compound  case  method  quadrupole coupling eQVzz/h of ¹¹B [MHz]  field-gradient asymmetry η  net spin on the atom (in its Voronoi cell) [electrons]  net s spin on the atom (in its PAW sphere) [electrons]  net p spin on the atom (in its PAW sphere) [electrons]
h-BN  B–B defect pair ($\mathrm{B_{N}}$–$\mathrm{B_{N}}$), at the measured lattice, charge +1, spin 1/2, about Cs symmetry, nucleus: B with 4 B at 1.56 to 1.81 Å, part of the defect and with the most spin, mean of 2 alike  HSE  4.38  0.86  0.251  0.008  0.118